Calculated properties

r2SCAN+rVV10 predicts that O-covered Ag(100) at a coverage of 9.0 O atoms/nm², starting from the clean surface (1.33 nm² cell) (remark: a rebuilt layer, which a real surface needn't reach; from a provisional projection) has a ⟨ICOHP⟩ of intact Ag–Ag back bonds, before modification, surface Ag sites taking up 2 added O of -0.65 eV and a final-state average ICOHP of the unbroken back bonds to Ag of surface Ag atoms having 2 added O neighbors of -0.47 eV.
RPBE ΔSCF on r2SCAN+rVV10 geometries predicts that a surface Ti atom (bonded to 5 N, and to N of the adsorbate; level with the adsorbate-free surface's top heavy atom; one of 3 alike) beside intact adsorbed Hf(NEtMe)4 on pristine TiN(100) (coverage 0.56 per nm²) (remark: its lab check passed, but had no case like this) has a Ti 2p3/2 chemical shift referenced to the substrate's own Ti 2p3/2 line of 0.13 eV.
harmonic transition-state theory on rev-vdW-DF2 predicts that the elementary step (CH3)3CNH2* → CH3C(CH2)(CH3)NH2* + H* on CH2CHCH2-covered Mo(110) with 2.7 preadsorbed CH2CHCH2 per nm² (1.12 nm² cell) (remark: this method missed its lab check on clean surfaces' barriers; may be too fast, as any rise to the separated fragments isn't counted) has a base-10 logarithm of the forward reaction rate constant in s⁻¹ at 200 °C of 7.0, a base-10 logarithm of the forward reaction rate constant in s⁻¹ at 300 °C of 7.9 and a base-10 logarithm of the forward reaction rate constant in s⁻¹ at 400 °C of 8.6.
PBEsol on HSE06 geometries predicts that F_C–Si_C in 4H-carborundum (P63mc, No. 186) (4H polytype, charge 0, spin 1/2, on the quasi-cubic site of C and the quasi-cubic site of C, about C1 symmetry, nucleus: Si with 3 C at 1.86 to 1.88 Å, with the most spin) (remark: the isotropic part lacks core polarization) has an isotropic ²⁹Si hyperfine parameter A_iso of -321 MHz and an anisotropic ²⁹Si hyperfine constant b (A∥ = a + 2b) of -46.5 MHz.
r²SCAN gives a Zn atom (bonded to 4 O at 1.92 to 1.99 Å) in non-crystalline In–Ga–Zn oxide with [In]:[Ga]:[Zn] = 1:3:6 (defect-free, quenched sample 5) (remark: such values missed their lab check; a learned potential made the glass) a ⁶⁷Zn quadrupole coupling constant (C_Q) of -18.4 MHz and a quadrupolar asymmetry of 0.66.
r2SCAN+rVV10 gives a rutile cell of 8 TiO2 formula units with 2 Ti replaced with Y and 1 O atom removed (lowest arrangement found, (110) film clamped to the lattice of RuO2, space group Cm, the ideal rutile cell's axes a ≤ b) (remark: not checked against measurements; the rutile cell may be better seen as another phase, as it has trigonal-prismatic sites; the rutile cell is partly reconstructed; for one orientation of the dopants) a formula unit volume V_fu of 34.21 Å³ and a maximum deviation of the cell angles from 90° of 11.9 deg.
HSE06 on r2SCAN+rVV10 geometries predicts that monoclinic (P21/c) ZrO2 with Sn on 6.25% of the cation sites (clamped to the polar phase's (111) plane at 0% biaxial strain, in its own lowest orientation, one quasi-random Zr30Sn2O64 cell) (remark: not checked against measurements; the monoclinic phase is strongly distorted) has a highest occupied state relative to that of the polar Pca2_1 film (anion alignment) of -0.21 eV and a conduction-band-minimum shift from the polar Pca21 film's value, anion-aligned of 0.10 eV.
r2SCAN ΔSCF on r2SCAN+rVV10 geometries predicts that a surface Cu atom (bonded to 8 Cu, and to 2 C of the adsorbate; level with the adsorbate-free surface's top heavy atom; one of 2 alike) beside intact adsorbed aniline on clean Cu(100) surface (coverage 0.99 per nm²) (remark: its lab check passed, but had no case like this) has a BE(Cu 2p3/2) relative to the Fermi edge with single-line experimental calibration of 932.78 eV, a Cu 2p3/2 chemical shift referenced to the substrate's own Cu 2p3/2 line of -0.02 eV, a Cu 2p3/2 core-level shift excluding final-state screening, relative to the same line of the substrate of -0.20 eV and a screening component of the substrate-referenced copper 2p3/2 binding-energy shift of 0.18 eV.
rev-vdW-DF2 predicts that the HI adsorbate on the IrAl(110) slab with mixed Al–Ir termination and a pre-existing I adlayer of 4.9 atoms/nm² (1.02 nm² cell) (remark: this method missed its lab check on clean surfaces) has an adsorption energy ΔE_ads (exothermic negative) of -0.55 eV and an adsorption energy penalty vs. the clean surface (positive = weaker binding) of 0.07 eV.
r2SCAN+rVV10 predicts that bare ZrN(100) following hydrogen adsorption, 2.4 × 10¹⁴ cm⁻² H added (0.84 nm² cell) has a work function of 3.93 eV and a ΔWF vs. unmodified surface of 1.64 eV.
ωB97X-D3(BJ) gives gaseous MgCl(NiPr2) (name: chloro(diisopropylamido)magnesium) a Hirshfeld charge q(Mg) of 0.60 e, a Hirshfeld charge q(Cl) of -0.38 e and a stockholder charge on the diisopropylamide ligand of -0.22 e.
DD-r2SCAN gives the Os_Zn defect in zincite (zinc(II) oxide) (net spin 1 μB at charge +3 and 0 μB at charge +2) (remark: such values missed their lab check) a 0 K emission peak width (FWHM) for capture of a CBM electron by the +3 charge state of 0.46 eV.
BEEF-vdW on rev-vdW-DF2 geometries gives an ordered monolayer of the phosphonic acid C12H27O3P (R-PO(OH)2 → RPO3H* + H*, R = dodecyl, H* on a surface anion) on bare Ga2O3(010) in its β phase (1.46 molecules per nm², 1 per cell) (remark: not checked against measurements; the uncoated surface has a lower, rebuilt form; protons moved, so the layer isn't quite the equation's product) an energy change per molecule on reaction of the gas with the uncoated surface (negative if energy is released) of -4.41 eV.
HSE predicts that the W_Zn defect in ordered Mg0.125Zn0.875Se (F-43m, No. 216) (an ordered alloy, on the 4b site with 4 Se neighbours at a mean 2.47 Å) has a zero-phonon transition energy for hole capture by the q = +1 defect of 1.27 eV, a structural relaxation energy after a defect of charge +1 captures a hole of 0.44 eV, an average phonon energy ⟨ħω⟩ for hole trapping at a defect of charge +1 of 22 meV, a lower bound on the Huang–Rhys factor S for hole capture in charge state +1 of 20.1, a classical barrier for nonradiative hole capture in charge state +1 of 0.39 eV and an emission peak energy for radiative hole capture in charge state +1 of 0.83 eV.
rev-vdW-DF2 gives an adsorbed Ru cluster of 2 atoms on fluorinated alpha-Al2O3 (0001) having 15.3 F/nm² in bridging positions (unreacted with the surface) (remark: the same calculation in r2SCAN+rVV10 missed its lab check) an energy of the non-flat (heaped or upright) geometry referenced to the flat-lying geometry of -0.01 eV.
LAK ΔSCF on r2SCAN geometries predicts that a Ga atom (neighbours O at 1.86, 1.87, 1.91 and 2.19 Å; H at 1.66 Å; nearest metal Zn at 3.03 Å; 1.66 Å from the defect) at an O vacancy holding one H (charge -1; as H on metal; the missing O was bonded to 2 In and 1 Zn; nearest metals In at 1.8 Å, In at 1.9 Å, Zn at 2.2 Å, Ga at 2.8 Å and Ga at 3.0 Å) in non-crystalline InGaZnO4 (remark: not checked against measurements; a learned potential made the glass; the structure isn't a minimum in HSE06; it may ionize in a larger cell; metals trap two of the electrons, and in HSE06 such forms are almost never as stable as charge +1; without the cell's charged background, about 0.2 eV higher per unit of positive charge) has a Ga 2p XPS binding energy shift vs. the mean over Ga atoms in the defect-free film of -0.05 eV.
PBEsol on HSE06 geometries predicts that Cd_Ga–S_N in α-gallium(III) nitride (charge +1, spin 1/2, about C1 symmetry, nucleus: S with 3 Ga at 2.22 to 2.24 Å and 1 Cd at 2.40 Å, part of the defect, 3.48 Å from the atom with the most spin) has a C_Q(³³S) of 7.17 MHz and a site spin magnetisation (Voronoi-cell integration) of 0.015 electrons.
GGA-PBEsol predicts that the band of the antisymmetric C-H stretch of CH3 bonded to N (the lower in wavenumber of 2 such; one mode per cell) at the reacting site after the step SiMe3(NMe2) → SiMe3* + NMe2* on bare hexagonal La2O3(0001) (1.2 nm² cell) (remark: the product may have lower forms) has a d_avg of the bonds involved in the stretching mode of 1.114 angstrom.
HISS gives an As vacancy near the interface of pseudomorphic Al0.25Ga0.75As on GaAs(001) (3.5 Å into the GaAs from interface 1, at a site bonded to 4 Ga) (remark: one site in one model; a metastable level in HSE06; the same calculation in HSE06 missed its lab check) a (+3/+2) charge transition level above the VBM of GaAs of 0.27 eV, a (+2/+1) charge transition level above the VBM of GaAs of 0.07 eV, a (+1/0) charge transition level above the VBM of GaAs of 1.01 eV and a (0/-1) charge transition level above the VBM of GaAs of 0.92 eV.
r²SCAN predicts that Cl interstitial at the Lomer dislocation in germanium (Ge) (Fd-3m, No. 227) (Burgers vector 1/2⟨110⟩, line along ⟨110⟩, glide plane (001), core structure: 5/7 ring, one defect per 16.1 Å of line) (remark: the crystal between the cell's cores is strongly sheared) has a nearest-neighbor distance of Cl at the dislocation core, charge state +1 of 2.34 angstrom, a net atomic charge of Cl at the dislocation core from Löwdin population analysis, charge state +1 of -0.14 e, a distance from the dislocation core center to the most stable site, q = +1 of 1.6 angstrom and an excess Voronoi cell volume in the defect-free core at its preferred segregation site (charge state +1) of 11.1 %.
CCSD(T)//ωB97X-D3(BJ) gives the gas-phase conversion of AlH(CH3)2 to AlH2(CH3) via protonolysis by H2 with release of CH4 (remark: the same calculation in ωB97M-V missed its lab check on activation energies) a Δ‡H at 298 K (singlet PES, referenced to separated reactants) of 115.6 kJ/mol.
r²SCAN predicts that an O atom (bonded to 1 Ga and 2 Zn; 3.33 Å from the defect) at an O vacancy holding one H (charge -1; as H on metal; the missing O was bonded to 2 Ga and 1 Zn; nearest metals Ga at 1.4 Å, Ga at 2.0 Å, Zn at 2.0 Å, Ga at 3.3 Å and Ga at 3.5 Å) in amorphous Ga-Zn oxide (Ga:Zn = 1:1) (remark: such values missed their lab check; a learned potential made the glass; metals trap two of the electrons; includes a lasting rearrangement of the glass) has a nuclear quadrupole coupling constant C_Q of ¹⁷O of 5.19 MHz and a quadrupolar asymmetry of 0.14.
BEEF-vdW on rev-vdW-DF2 geometries gives an ordered monolayer of the carboxylic acid C7H5F9O2 (R-COOH → RCOO* + H*, R = 1H,1H,2H,2H-perfluorohexyl, H* on a surface anion) on pristine (001) facet of monoclinic-phase WO3 (1.84 molecules per nm², 1 per cell) (remark: not checked against measurements; protons moved, so the layer isn't quite the equation's product) an energy change per molecule on reaction of the gas with the uncoated surface (negative if energy is released) of -1.29 eV.
r2SCAN molecular dynamics gives one impact of a neutral 50 eV Ar atom on Si(111), with one Cl on each top Si atom (incident along the normal, aimed at a point 0.1 Å from the highest Si atom, on a line that passes 0.10 Å from Cl 2.1 Å above the top and 0.10 Å from Si at the top, slab at 0 K, depths below the host's highest atom, negative above it) (remark: one trajectory, not a mean) a kinetic energy (KE) of the substrate atoms at a simulation time of 0.8 fs of 0.00 eV, a kinetic energy (KE) of the substrate atoms at a simulation time of 5 fs of 0.00 eV, a kinetic energy (KE) of the substrate atoms at a simulation time of 9.2 fs of 0.01 eV, a kinetic energy (KE) of the substrate atoms at a simulation time of 13.5 fs of 0.32 eV, a kinetic energy (KE) of the substrate atoms at a simulation time of 18.8 fs of 11.16 eV and a kinetic energy (KE) of the substrate atoms at a simulation time of 20.1 fs of 18.20 eV.